Relaxed structures from a DFT study of the etch step (*N)SiF3 + HF(g) → *NH + SiF4(g) (HF breaking the last Si-N back bond; once the site has reacted with 2 HF) on amorphous Si3N4 with 4.3 NH2 and 4.3 NH per nm²

They can include metastable forms, forms that only their symmetry keeps from distorting, and reference structures, such as a clean host or a free molecule. Many lattices were held, and may come from another functional. Learned potentials proposed many of the starting structures, and made any amorphous part.

A slab (3 F, 28 H, 45 N and 31 Si atoms), relaxed in r2SCAN+rVV10 with the first 39 atoms held:
107
Lattice="10.7284 0 0 0.5929 10.8538 0 0 0 25" pbc="T T F"
H 2.188 4.547 6
H 5.754 2.33 6.18
H 10.494 4.261 6.169
H 3.997 7.335 6.398
H 6.981 8.052 6.418
H 3.483 2.948 6.589
H 6.258 10.457 6.727
H 5.228 4.859 6.786
Si 1.007 4.577 6.898
H 1.956 8.568 7.009
H 10.335 1.802 7.179
N 3.734 6.919 7.282
Si 5.192 1.868 7.478
N 3.711 2.662 7.536
N 8.811 6.255 7.483
H 2.967 10.382 7.474
N 5.474 0.144 7.553
H 8.732 0.884 7.606
H 11.187 8.916 7.608
N 0.959 6.191 7.706
Si 7.428 7.49 7.714
N 8.138 0.096 7.828
Si 4.791 5.75 7.882
Si 2.231 7.385 7.867
N 10.335 8.554 8.019
N 1.193 3.546 8.275
Si 10.277 6.88 8.401
N 3.258 10.443 8.433
Si 10.619 2.415 8.501
N 6.178 6.616 8.522
Si 6.697 0.455 8.707
N 6.376 2.136 8.839
Si 2.889 3.427 8.774
Si 9.291 9.658 8.783
Si 8.696 4.95 8.914
N 7.897 8.588 8.904
N 9.094 3.269 8.985
N 3.942 4.813 9.137
N 2.371 7.853 9.543
Si 2.262 0.788 9.637
N 0.54 1.149 9.588
Si 3.487 9.259 9.634
Si 7.471 3.044 9.83
N 9.794 5.979 9.782
N 7.272 4.746 9.867
N 3.091 2.244 9.987
N 4.988 8.628 9.981
Si 6.654 8.911 10.049
Si 6.444 6.199 10.206
N 9.662 10.443 10.316
N 7.111 10.534 10.343
Si 3.917 5.095 10.827
Si 10.5 0.285 10.899
N 3.41 10.551 10.863
Si 1.966 7.071 11.097
N 7.098 7.564 11.069
N 5.033 6.273 11.234
N 2.287 5.362 11.27
Si 10.031 5.791 11.437
N 7.699 2.556 11.472
Si 8.427 10.337 11.518
Si 3.637 2.442 11.623
N 4.607 3.793 11.62
Si 4.713 7.921 11.581
N 11.107 7.11 11.744
N 0.982 9.787 11.747
N 10.498 4.153 11.783
N 3.056 7.978 12.127
N 4.749 1.266 12.226
N 10.23 1.415 12.167
Si 4.495 10.647 12.236
Si 9.34 2.887 12.257
Si 1.417 4.276 12.382
N 8.96 8.885 12.438
Si 6.437 1.81 12.55
H 1.488 2.035 12.542
N 2.216 2.757 12.549
H 5.075 4.008 12.498
N 8.734 6.038 12.52
Si 10.65 8.61 12.479
N 5.426 9.226 12.474
Si 7.918 7.517 12.556
N 7.388 0.425 12.883
Si 2.203 9.321 12.88
H 10.179 0.936 13.061
H 8.657 5.376 13.285
H 5.731 9.026 13.426
N 3.273 10.513 13.52
H 7.879 10.725 13.722
N 6.174 2.882 13.859
N 9.073 3.266 13.931
N 0.916 8.776 13.924
N 1.313 4.908 13.989
N 7.018 7.584 14.042
H 1.122 5.898 14.085
H 6.944 3.415 14.24
H 9.921 3.66 14.338
H 6.491 6.753 14.289
H 8.742 2.516 14.527
H 5.454 2.656 14.531
H 2.064 4.641 14.612
H 1.015 8.09 14.659
H 7.56 7.873 14.848
Si 2.446 0.424 14.98
F 1.095 1.237 15.088
F 3.623 1.433 15.302
F 3.001 10.265 16.193
